Crystal	Space group	System	Method	Remark	Result
calcium gallium oxide Ca2Ga2O5	#46	C replacing O (4-fold site), site fraction 1/20	DFT (PBEsol)	-	total spin magnetic moment of the cell 2 μB
Cd3PbSe2Te2	#8	Sb replacing Se (4-fold site), site fraction 1/8	DFT (r2SCAN)	doubtful	total spin magnetic moment of the cell 0.333 μB; highest spin magnetic moment among all atomic sites 0.048 μB
hafnium tin oxide HfSnO4	#113	Ga replacing Sn, site fraction 1/4	hybrid DFT (HSE06)	doubtful	total spin magnetic moment of the cell 1 μB
Ga5AlN5As	P3m1	neutral Ga vacancy (site 2 of 5), 48-atom cell	DFT (PBEsol)	doubtful	total spin magnetic moment of the cell 0.102 μB; highest spin magnetic moment among all atomic sites 0.013 μB
dilithium oxide	#225	P replacing O, site fraction 1/16	DFT (r2SCAN)	-	total spin magnetic moment of the cell 1 μB; highest spin magnetic moment among all atomic sites 0.400 μB
yttrium scandium indium nitride Y2Sc3InN6	#6	neutral vacant Sc site (site 1 of 3), 24 atoms/cell	optB86b-vdW	doubtful: the moment doesn't fit the electron count, so bands are partly filled on this k-mesh	total spin magnetic moment of the cell 0.774 μB; highest spin magnetic moment among all atomic sites 0.176 μB
Zn6S5Te	#146	P replacing S (site 3 of 3), site fraction 1/20	DFT (r2SCAN)	doubtful	total spin magnetic moment of the cell 0.500 μB; highest spin magnetic moment among all atomic sites 0.102 μB
Mg2PN3	#36	Ag replacing Mg, site fraction 1/16	DFT (r2SCAN)	-	total spin magnetic moment of the cell 1 μB; highest spin magnetic moment among all atomic sites 0.248 μB
Sn2Hf2S5Se3	#156	Al replacing Sn (next to 3 S and 3 Se), site fraction 1/6	HSE06+D3(BJ)	doubtful	total spin magnetic moment of the cell 0.000 μB; highest spin magnetic moment among all atomic sites 0.020 μB
HfSn3S2Se6	P2/m	P substituting for S, 1 in 4	DFT (LDA)	doubtful: the moment doesn't fit the electron count, so bands are partly filled on this k-mesh	total spin magnetic moment of the cell 0.552 μB; highest spin magnetic moment among all atomic sites 0.135 μB
Rb2K4SbBi	#187	Sr replacing Rb (next to 3 Bi and 6 K), with 25% strontium	BEEF-vdW	doubtful	total spin magnetic moment of the cell 0.440 μB; highest spin magnetic moment among all atomic sites 0.047 μB
manganese palladium oxide MnPdO4	-	F replacing O (next to 2 Mn and 1 Pd) in a sheet, site fraction 1/24	DFT (r2SCAN)	not the ground state	total spin magnetic moment of the cell 17 μB; highest spin magnetic moment among all atomic sites 2.712 μB